formula & space group & system & method & remark & result & lab value \\
\hline
Eu4ZrN4 & C2/m & (101) surface & r2SCAN & - & work function φ 2.29 eV & - \\
Ca12Bi8Sc11NbS16 & P-3m1 & (01-12) surface & RPBE & - & E$_{ads}$(H) from RPBE -0.20 eV & - \\
Ba3Mg4Ir4 & I4/mmm & - & r2SCAN+rVV10 & - & bulk modulus B$_{0}$ 56 GPa & - \\
NaTi$_{2}$N$_{3}$ & P$\bar{3}$m1 & (0001) surface plane & r2SCAN & - & surface energy γ 1.30 J/m² & - \\
RaHfSe$_{3}$ & C2/m & - & r2SCAN & - & bulk modulus B$_{0}$ 37 GPa & - \\
V$_{6}$CN & C2/c & - & r2SCAN & - & calculated E$_{gap}$ 0.00 eV & - \\
Ta4CN3 & P63/mmc & compare: mixture & RPBE against the same mixture relaxed again & - & RPBE energy relative to the mixture of competing phases 55 meV atom⁻¹ & - \\
Rb$_{2}$Ni$_{9}$In$_{11}$ & R$\bar{3}$m & - & r2SCAN+rVV10 & - & mean surface energy of the equilibrium morphology 0.34 J/m²; Wulff area fraction of the main facet family 80 %; Wulff shape flatness 7.43; elongation of the crystal's equilibrium form 1; ECS sphericity 0.51; formation energy of a 5 nm nanoparticle -0.106 eV per atom & - \\
NaTaTe$_{2}$ & P6$_{3}$/mmc & - & r2SCAN+rVV10 & with spin-orbit coupling & ΔE vs. competing phases 57 meV atom⁻¹ & - \\
TiIrGe & F$\bar{4}$3m & - & r2SCAN & - & density 10.00 g/cm3; ΔE vs. competing phases 42 meV atom⁻¹; cohesive energy E$_{c}$ 5.95 eV per atom; N(E$_{F}$) 1.53 per eV per atom & - \\
Na$_{3}$V$_{5}$O$_{14}$ & P31m & - & r2SCAN & - & density 2.96 g/cm3; ΔE vs. competing phases 51 meV atom⁻¹; cohesive energy E$_{c}$ 5.47 eV per atom & - \\
TiO2 & Fd-3m & (110) surface & r2SCAN & - & surface energy γ 0.60 J/m² & TiO2 (rutile, P42/mnm): mean surface energy 2.2 J/m² (anhydrous surface) \\